Simulation summary

Hf4C2AsSe (space group P-6m2), (11-20) surface, 5.1 Å film | v2-sregTM | mean density of states in a window of roughly ±0.2 eV centred on EF: 0.617 states/eV per atom
SrPdAl3 (space group No. 107), (100) slab, thickness t = 8.7 Å | mBEEF (remark: doubtful) | mean density of states in a window of roughly ±0.2 eV centred on EF: 0.477 states/eV per atom
PtAgCu5Al (space group No. 160), (11-20) slab, thickness t = 10.4 Å | vdW-DF-C09 | mean density of states in a window of roughly ±0.2 eV centred on EF: 0.340 states/eV per atom
Lu2BiO2 (space group No. 139), (101) slab, thickness t = 7.2 Å | r²SCAN | mean density of states in a window of roughly ±0.2 eV centred on EF: 0.201 states/eV per atom
La3ZnIn2 (space group P-3m1), (11-20) surface, 8.1 Å film | GGA-PBEsol | mean density of states in a window of roughly ±0.2 eV centred on EF: 1.147 states/eV per atom
Y6CSe3S2 (space group No. 12), (100) slab, thickness t = 9.5 Å | SCAN+rVV10 | mean density of states in a window of roughly ±0.2 eV centred on EF: 0.412 states/eV per atom
Co6BSn2 (space group Fm-3m) | r2SCAN+rVV10 | mean density of states in a window of roughly ±0.2 eV centred on EF: 0.646 states/eV per atom | spin polarization P close to the Fermi level: -49.36 % | largest local spin magnetic moment μ_spin: 0.730 μ_B
Ag4Sn (space group I4/m) | GGA-PBEsol | mean density of states in a window of roughly ±0.2 eV centred on EF: 0.259 states/eV per atom
AlB2-type UB2 | OFR2 | mean density of states in a window of roughly ±0.2 eV centred on EF: 0.927 states/eV per atom | mean Fermi speed: 2.543 10⁵ m/s
MgLa3Al2 (space group No. 164), (10-10) slab, thickness t = 9.3 Å | r²SCAN | mean density of states in a window of roughly ±0.2 eV centred on EF: 0.786 states/eV per atom
Au5Ag6Ga, thin film exposing the (001) face, film thickness ca. 12 Å, Miller indices {110} referred to the underlying tetragonal lattice | HSEsol (remark: doubtful) | mean density of states in a window of roughly ±0.2 eV centred on EF: 0.283 states/eV per atom
Ca2CuO2Cl2 (space group No. 139), (100) slab, thickness t = 9.6 Å | HSE | mean density of states in a window of roughly ±0.2 eV centred on EF: 0.091 states/eV per atom
HfZrTiTe6 (space group No. 8) | TASK | mean density of states in a window of roughly ±0.2 eV centred on EF: 0.219 states/eV per atom
ordered W0.6Mo0.4 (space group No. 166), (0001) slab, thickness t = 9.1 Å | GGA-PBEsol | mean density of states in a window of roughly ±0.2 eV centred on EF: 0.682 states/eV per atom
TiAl3N4 (space group No. 139), (100) slab, thickness t = 10.3 Å | HSE | mean density of states in a window of roughly ±0.2 eV centred on EF: 0.192 states/eV per atom
SrRhNiGa2 (space group No. 119), (100) slab, thickness t = 8.2 Å | HSE | mean density of states in a window of roughly ±0.2 eV centred on EF: 0.367 states/eV per atom